Calculations on Zr2N (310) (P4_2/mnm) with r2SCAN+rVV10 yield a surface formation energy of 2.4 J/m². With HSE06, we obtain for PbNiF6 (R-3) a calculated min. direct gap of 3.38 eV, a theoretical density of 5.43 g cm⁻³ and a formation energy with respect to competing phases of -40 meV atom⁻¹. With r2SCAN, we obtain for TiRuSi (Ima2) a theoretical density of 6.95 g cm⁻³, a formation energy with respect to competing phases of -14 meV atom⁻¹, a cohesive energy of 6.14 eV per atom and a density of states at the Fermi level of 0.31 per eV per atom. Calculations on Hf6Fe16Si7 (Cm) (non-spin-polarized) with r2SCAN yield a heat of formation of -0.2 eV per atom. With r2SCAN, we obtain for Ta5Mo3 (Im-3m) an RMS Fermi velocity vF,rms of 5.92 10⁵ m/s, a plasma frequency for light polarized along a of 7.32 eV, an unscreened plasma frequency along b of 7.32 eV and a c-axis plasma frequency of 7.32 eV. With RPBE, we obtain for Ag2HgSnSe3S (010) (Cm) (remark: relaxed again to a volume 11% larger than its try's) a ΔE_H (RPBE) of 0.36 eV. Calculations on NaSrYWO6 (P2_1) with the study of doping limits (r2SCAN, against HSE06's band edges) yield an EF − EV at the p-type doping limit of 2.45 eV and an n-type doping limit below the conduction band minimum of 0.66 eV. With r2SCAN, we obtain for CaSi2B2O8 (P-1) a heat of formation of -2.8 eV per atom. With r2SCAN, we obtain for Hf4C3N (001) (I4/mmm) a surface formation energy of 1.8 J/m². Calculations on Mo3Al2Si4 (C2) with r2SCAN yield an average energy of a set of vacancies of 2.62 eV. With PBEsol, we obtain for Ti3SbH (Pm-3m) a heat of formation of -0.5 eV per atom. Calculations on KAgTeS3 (P2_1/c) with r2SCAN+rVV10 yield a theoretical density of 3.96 g cm⁻³, a formation energy with respect to competing phases of -10 meV atom⁻¹ and a cohesive energy of 3.13 eV per atom. Calculations on the (211) surface of Ce3Pd3Bi4 (I-43d) with RPBE yield a ΔE_H (RPBE) of -0.19 eV. Calculations on HfSn2O6 (Pnnm) with r2SCAN yield a K0 of 214 GPa. Calculations on tetradymite-type Sb2Te2Se with a fit to the RPA's screening (on r2SCAN's bands) yield an inverse screening length μ of 1.17 Å⁻¹. With r2SCAN, we obtain for CrMn6SnN2 (P4/mmm) an elastic shear modulus of 65 GPa and a Young's modulus E of 163 GPa. Calculations on the (10-11) surface of Ca3Ag3GeP2 (P-62m) with learned potential, on a structure that it relaxed and DFT didn't yield a MLIP adsorption energy of CO at the MLIP-relaxed geometry, without DFT relaxation of -0.40 eV. Calculations on the (110) surface of Y2CuSb4 (P-4m2) with r2SCAN+rVV10 yield a surface formation energy of 1.0 J/m². With HSEsol, we obtain for MnIn31O32 (I4mm) a theoretical density of 6.09 g cm⁻³ and a formation energy with respect to competing phases of 26 meV atom⁻¹. Calculations on Co16GeSi15 (Fm-3m) with r2SCAN yield a largest site-resolved magnetic moment of 0.98 μ_B, a Js of 0.51 T, a magnitude of the spin polarisation of the Fermi-level density of states of 9 % and an energy change from FM to the most stable non-FM ordering of 63 meV per magnetic atom. Calculations on Sc2MgC (R-3m) with r2SCAN yield a largest site-resolved magnetic moment of 0.10 μ_B, a Js of 0.00 T, a magnitude of the spin polarisation of the Fermi-level density of states of 0.00 % and an energy change from FM to the most stable non-FM ordering of -13.2 meV per magnetic atom. Calculations on MgNi4O8 (0001) (R-3m) with r2SCAN+U (remark: may be polar) yield a surface formation energy of 1.3 J/m². Calculations on ErZnAsO (P4/nmm) with r2SCAN+rVV10 yield an average volume per atom of 17 Å3/atom. Calculations on Sc3MgN (Pm-3m) with HSE06 yield a calculated electronic band gap of 0.0 eV. Experiment gives Nb5Sb4 (I4/m) a density of 8.17 g/cm³. With r2SCAN, we obtain for Nb5Sb4 (I4/m) a theoretical density of 8.18 g cm⁻³, a formation energy with respect to competing phases of -24 meV atom⁻¹, a cohesive energy of 5.07 eV per atom and a density of states at the Fermi level of 0.46 per eV per atom. With r2SCAN+rVV10, we obtain for Ba2Ni2Ga (R-3m) a theoretical density of 5.48 g cm⁻³, a formation energy with respect to competing phases of 0 meV atom⁻¹, a cohesive energy of 3.70 eV per atom and a density of states at the Fermi level of 0.77 per eV per atom. Calculations on Ba2PdGa (R3m) with optB86b-vdW yield a heat of formation of -0.5 eV per atom. With r2SCAN, we obtain for BaPd2PbAs (112) (P4/nmm) a surface formation energy of 0.6 J/m². With r2SCAN, we obtain for cubic perovskite SrNiO3 (221) a vacuum work function of 5.2 eV. With r2SCAN+rVV10, we obtain for Ga2SeO6 (P4_2/mnm) a heat of formation of -1.4 eV per atom. With r2SCAN, we obtain for V5C2 (021) (C2/m) a vacuum work function of 3.5 eV. Calculations on γ-Ge3N4 (Fd-3m) with HSE06 yield a calculated electronic band gap of 3.5 eV.